Within RPBE//rev-vdW-DF2, (CH3)3CNH2(ads) → CH3C(CH2)(CH3)NH2(ads) + H(ads) on Ru(0001) at a F precoverage of 11.8 nm⁻² (in-plane cell area 1.02 nm²) (remark: the barrier may be too high, as the path starts above the reactants' lowest state; any barrier to entering the layer is left out) is found to have an apparent activation barrier, referenced to the gas-phase reactant of 1.58 eV.